Calculated properties

Crystal & Symmetry & Method & Remark & Result \\
\hline
CaY$_2$Te$_4$ & P2/m, monoclinic & r2SCAN & no self-trapped carrier was found & self-trapping energy E$_{ST}$ for electrons 0.00 eV; self-trapping energy of a metal- or metalloid-centered electron polaron 0.00 eV \\
MgCdO$_2$ & R$\bar{3}$m, rhombohedral & r2SCAN & no self-trapped carrier was found & self-trapping energy E$_{ST}$ for electrons 0.00 eV \\
Bi2O2Se & I4/mmm & r2SCAN & no self-trapped carrier was found & self-trapping energy E$_{ST}$ for electrons 0.00 eV; self-trapping energy of a metal- or metalloid-centered electron polaron 0.00 eV \\